Calculated properties

HfZrN2 (Pmmn) by PET-OMAD-S (machine-learned potential) → heat of formation -1.93 eV per atom
WGe2 (I4/mmm) by r2SCAN+rVV10 (remark: doubtful: it includes the strain energy of another functional's geometry) → heat of formation 0.10 eV per atom
AlTi2As (Imm2) by DFT-PBE → heat of formation -0.50 eV per atom
Ga2In4As3Sb3 (C2) by rSCAN (remark: doubtful: it includes the strain energy of another functional's geometry) → heat of formation -0.30 eV per atom